Calculated properties

* Ba3Al2F12 in Pnnm, Al and Ba on each other's sites, charge: 0: DFT (r2SCAN) (remark: ends as another defect, in which an exchanged atom lies far from the site that it was given) close anti-site pair energy 3.49 eV
* Ge$_{3}$TeSe$_{2}$ in P3m1, trigonal, Ge-site Co (CoGe), site 1b at 1/3 2/3 0.32, in the growth that favours it most: r2SCAN+rVV10 with HSE06 band edges formation energy at the VBM for charge state +3 2.02 eV, formation energy at the VBM for charge state +2 1.46 eV, formation energy at the VBM for charge state +1 1.23 eV, formation energy at the VBM for charge state 0 1.10 eV, formation energy at the VBM for charge state -1 1.26 eV
* La$_{2}$ScCrS$_{6}$ in P2$_{1}$/c, monoclinic, (010) slab, outermost layer S, subsurface S and La, from the bulk band edges: DFT (r2SCAN) electron affinity (EA) 4.81 eV
* CaTe2 in Pa-3, As on Te's site: DD-RSH-CAM E(3+/+) - E$_{VBM}$ 0.27 eV, E$_{CBM}$ - E(3+/+) 2.70 eV, E(+/0) - E$_{VBM}$ 1.21 eV, E$_{CBM}$ - E(+/0) 1.75 eV, E(0/-) - E$_{VBM}$ 1.33 eV, E$_{CBM}$ - E(0/-) 1.64 eV
* tetragonal DyB2C2 in P4/mbm, (100) facet, outermost layer half a layer of Dy, subsurface B: DFT (r2SCAN) Dy surface-atom displacement along the outward normal, referenced to the slab center -0.20 Å
* Ti2Bi in I4/mmm, (103) surface, ending in half a plane of Ti over Ti and Bi: DFT (r2SCAN) specific surface energy 1.26 J m⁻²
* monoclinic zinc diarsenide, neutral vacant As site (VAs), site 4e at 0.24 0.51 0.94, As-rich: DFT (r2SCAN) energy of formation with atoms fixed at their unrelaxed positions 2.85 eV, net moment change 1 μB
* HfZrO4 in Pc, Al on Zr's site next to W on Hf's site, an ordered alloy: hybrid DFT (HSE06) E$_{bind}$ (positive means attraction) for ($\mathrm{Al_{Zr}}$–$\mathrm{W_{Hf}}$)$^{••}$ formed from $\mathrm{Al_{Zr}}^{×}$ + $\mathrm{W_{Hf}}^{••}$ 0.39 eV, E$_{bind}$ (positive means attraction) for ($\mathrm{Al_{Zr}}$–$\mathrm{W_{Hf}}$)$^{•}$ formed from $\mathrm{Al_{Zr}}$′ + $\mathrm{W_{Hf}}^{••}$ 0.67 eV, E$_{bind}$ (positive means attraction) for ($\mathrm{Al_{Zr}}$–$\mathrm{W_{Hf}}$)$^{×}$ formed from $\mathrm{Al_{Zr}}$′ + $\mathrm{W_{Hf}}^{•}$ 0.38 eV, E$_{bind}$ (positive means attraction) for ($\mathrm{Al_{Zr}}$–$\mathrm{W_{Hf}}$)′ formed from $\mathrm{Al_{Zr}}$′ + $\mathrm{W_{Hf}}^{×}$ 0.06 eV, E$_{bind}$ (positive means attraction) for ($\mathrm{Al_{Zr}}$–$\mathrm{W_{Hf}}$)′′ formed from $\mathrm{Al_{Zr}}$′ + $\mathrm{W_{Hf}}$′ 0.12 eV, E$_{bind}$ (positive means attraction) for ($\mathrm{Al_{Zr}}$–$\mathrm{W_{Hf}}$)′′′ formed from $\mathrm{Al_{Zr}}$′ + $\mathrm{W_{Hf}}$′′ 0.08 eV
* MnWF$_{6}$ in R$\bar{3}$, rhombohedral, (01$\bar{1}$2) slab, outermost layer F, subsurface 2 F, from the bulk band edges: r2SCAN+U ionization potential (IP) 7.07 eV
* SrAl$_{2}$(PO$_{4}$)$_{2}$F$_{2}$ in P2$_{1}$2$_{1}$2$_{1}$, orthorhombic, neutral vacant Sr site (VSr), Sr-rich: DFT (r2SCAN) energy of formation with atoms fixed at their unrelaxed positions 12.14 eV, net moment change 2 μB
* Ca$_{3}$In$_{2}$As$_{4}$ in Pnnm, orthorhombic, H at an interstitial site ($\mathrm{H_{i}}$), in the growth that favours it most: r2SCAN+rVV10 with HSE06 band edges formation energy at the VBM for charge state +1 1.16 eV, formation energy at the VBM for charge state -1 2.32 eV
* chalcopyrite MgSnP$_{2}$, neutral vacant Mg site (VMg), Mg-rich: DFT (r2SCAN) energy of formation with atoms fixed at their unrelaxed positions 4.71 eV, net moment change 2 μB
* α-potassium acid fluoride in I4/mcm, tetragonal, K-site Ca (CaK): r2SCAN with HSE06 band edges (remark: further charges may be stable) zero-phonon energy for hole capture at a centre of charge 0 8.62 eV, Franck-Condon shift d$_{FC}$ for capture of a hole by a center of charge 0 1.93 eV, ⟨ħω⟩ (h⁺ capture, initial q = 0) 96 meV, Huang–Rhys factor S (lower bound, hole capture, q = 0) 20.1, classical hole capture barrier from the configuration coordinate diagram (initial charge 0) 5.81 eV, peak photon energy emitted if hole capture by the 0 charge state is radiative 6.69 eV
* La2Cu2In in P4/mbm, (100) surface, ending in half a plane of In over Cu: DFT (r2SCAN) directionally averaged tensile surface stress 0.7 N/m
* YCuSi in P6$_{3}$/mmc, hexagonal, (0001) slab, outermost layer Y, subsurface CuSi: DFT (r2SCAN) E$_{vac}$ − E$_{F}$ 3.45 eV
* alpha-aluminum orthoarsenate, Al-site Mg (MgAl), in the growth that favours it most: r2SCAN with HSE06 band edges (remark: further charges may be stable) formation energy ΔE$_{f}$ with the Fermi level at the center of the bandgap 1.40 eV